Calculated properties

1. LuTi5 [P6/mmm, hexagonal]: MACE-MPA-0 (machine-learned potential) (remark: doubtful: it relaxed to a cell whose proportions differ from the given one's by over 8%) heat of formation 0.27 eV per atom
2. ZnSiN2 [P-6m2]: PW91 heat of formation 0.27 eV per atom
3. In4CN3 [Pm-3m]: DFT-PBEsol heat of formation 0.49 eV per atom
4. In2PAs [P-4m2, tetragonal]: r2SCAN+D3(BJ) heat of formation -0.36 eV per atom
5. PbBi4Te7 [P-3m1, trigonal]: MACE-MPA-0 (machine-learned potential) (remark: doubtful: it includes the strain energy of another functional's geometry) heat of formation -0.29 eV per atom; vs expt.: formation enthalpy -253 kJ/mol (298 K)
6. BaFe6Ni3As5 [P63/mmc]: DFT-PBE heat of formation -0.30 eV per atom
7. MgZn2Te3 [P3m1]: DFT-PBEsol heat of formation -0.52 eV per atom
8. Sr2NiTeO6 [P4/mbm, tetragonal]: DFT-PBE heat of formation -1.74 eV per atom
9. YLuSi2O7 [C2, monoclinic]: MACE-MPA-0+D3(BJ) (machine-learned potential) heat of formation -3.49 eV per atom
10. BePbF4 [Pnma, orthorhombic]: DFT (LDA) (remark: doubtful: it includes the strain energy of another functional's geometry) heat of formation -2.92 eV per atom
11. NbSnS4 [P2/m]: PBE+D3(BJ) heat of formation -0.77 eV per atom
12. Sc2InAlO6 [P-6m2]: DFT-r2SCAN heat of formation -3.10 eV per atom
13. half-Heusler LiZnAs [F-43m]: SevenNet-l3i5 (machine-learned potential) heat of formation -0.53 eV per atom
14. ZrTi3N4Cl4 [Cmm2, orthorhombic]: PET-OMat-S+D3(BJ) (machine-learned potential) heat of formation -1.77 eV per atom
15. VRhCd2 [Fm-3m]: DFT (LDA) (remark: doubtful: it includes the strain energy of another functional's geometry) heat of formation 0.26 eV per atom
16. CdZnTe2 [P-4m2]: r2SCAN+D3(BJ) (remark: doubtful: it includes the strain energy of another functional's geometry) heat of formation -0.52 eV per atom
17. MgZn3S4 [Pmn21]: SevenNet-l3i5+D3(BJ) (machine-learned potential) heat of formation -1.03 eV per atom
18. PdAgCu2 [P4/mmm, tetragonal]: revPBE (remark: doubtful: it includes the strain energy of another functional's geometry) heat of formation 0.00 eV per atom
19. L10 GaMn: DFT (LDA) (remark: not the ground state; doubtful: it includes the strain energy of another functional's geometry) heat of formation 0.10 eV per atom
20. Ga2PAs [P3m1, trigonal]: r2SCAN+D3(BJ) heat of formation -0.45 eV per atom
21. HfCr [P-6m2, hexagonal]: DFT-PBEsol heat of formation 0.53 eV per atom
22. Sc2AlAs3 [P-6m2, hexagonal]: optB88-vdW heat of formation -0.94 eV per atom
23. Nb6AlP [Pm-3, cubic]: MS2 (remark: doubtful: it includes the strain energy of another functional's geometry) heat of formation -0.33 eV per atom
24. YAl3N4 [Pm-3m, cubic]: DFT-PBE heat of formation -1.10 eV per atom